| compound | system | method | remark | result |
|---|---|---|---|---|
| electron-impact ion-pair formation from gas-phase Nb(NH2) giving Nb⁺ + NH2⁻ | - | CCSD(T)//ωB97X-D3(BJ) | not checked against measurements; an atom's spin-orbit lowering may be too small | thermochemical threshold energy at 0 K 9.95 eV |
| In2O3 (Ia-3) with Ga on 3.12% of the In sites (9.5×10²⁰ cm⁻³) | periodic array of neutral dopants, site beside 6 O, at the undoped r2SCAN lattice, site symmetry -3, no spin-orbit coupling | HSE06 on r2SCAN geometries | not checked against measurements; another form is close in energy, and other methods may prefer it | number of free carriers per dopant in the host's bands 0.00; calculated gap between the doped cell's filled and empty bands (at the sampled k-points) 2.555 eV |
| SiOCH, modeled as methylated amorphous SiO2 with 2.8 Si-CH3 and 1.4 OH per nm² | trichloro(cyclopentadienyl)hafnium adsorbed, 10 Pa gas pressure, 1.45 nm² cell | transition-state theory on HSE06-D3(BJ)//r2SCAN+rVV10 | not checked against measurements; one patch of a glass that a learned potential made; the slab may have a lower form | log10 of the equilibrium fractional coverage by the intact molecule, ignoring reactions (250 °C) -6.9 |
| amorphous InZnO_x (In/Zn = 5/1) | In atom (with a share of the trapped electrons; neighbours O at 2.10, 2.19, 2.32, 2.34 and 2.47 Å; nearest metal In at 2.84 Å; 2.22 Å from the defect) at an O vacancy (charge 0; the missing O was bonded to 4 In; nearest metals In at 2.1 Å, In at 2.2 Å, In at 2.6 Å, In at 2.7 Å and Zn at 3.3 Å) | HSE06 ΔSCF on r2SCAN geometries | not checked against measurements; a learned potential made the glass; the structure isn't a minimum in HSE06 | core-level In 3d binding-energy shift (relative to its element's mean in the defect-free film) -0.25 eV |
| gas-phase ionizing electron–GeCl3(OCH2CF3) collision yielding GeCl3 + OCH2CF3⁺ + 2e (fragment ion rearranged) | - | ωB97M-V//ωB97X-D3(BJ) | not checked against measurements | thermochemical threshold energy at 0 K 11.40 eV |
| Σ3(33-1)/(1 1 13)[1-10] asymmetric tilt GB in diamond cubic Si | - | DFT-PBEsol | not checked against measurements; may not be converged | work of separation 2.56 J/m² |
| gas-phase reaction CH3 → CH2 + H | - | r2SCAN-D4//PBE0-D3(BJ) | - | bond dissociation enthalpy at 298 K 453.6 kJ/mol |
| Ag substituting for Sn in free-standing monolayer SnO | - | r2SCAN+rVV10 | a lower bound, as the guest's own compounds aren't counted; not checked against measurements | formation energy when neutral (Sn-rich, with Ag from fcc Ag) 3.06 eV; formation energy when neutral (O-rich, with Ag from fcc Ag) 0.43 eV |
| isolated neutral O–Cr diatomic system | collision: head-on, energy: CM frame, electronic state: lowest found | scalar-relativistic Hartree-Fock | not checked against measurements | distance of closest approach (at 3000 eV) 0.2286 Å |
| interstitial Co solute atom in hydrogen-containing amorphous silicon nitride (SiN:H, 20% H) | charge q = +2, E_F − E_VBM = E_g/2, mean of the per-cell minimum-energy sites | PBEsol on r2SCAN geometries | not checked against measurements; the glass is a bond-switching model; the glass settled further in some cells; the guest binds to a flaw of the glass in some cells; this method may prefer other sites | solution energy (against bulk Co) 3.45 eV; solution energy (against a free Co atom) -2.37 eV |
| MoHCp2 adsorbed on Si-terminated tetragonal MoSi2(112) | - | RPBE//rev-vdW-DF2 | the same calculation in rev-vdW-DF2 missed its lab check | formation energy (against Mo(s), CH4(g) and H2(g)) 13.03 eV |
| tetragonal (P42/nmc) Hf0.5Zr0.5O2 with Al on 12.5% of the cation sites and compensating vacancies on 3.12% of the O sites | clamped to the polar phase's (001) plane at -2% biaxial strain, in its own lowest orientation, one quasi-random Hf14Zr14Al4O62 cell | r2SCAN+rVV10 | the tetragonal cell is distorted, and is tetragonal only on average | volume per cation site 32.43 Å³; mean in-plane stress (positive if tensile) -3.1 GPa |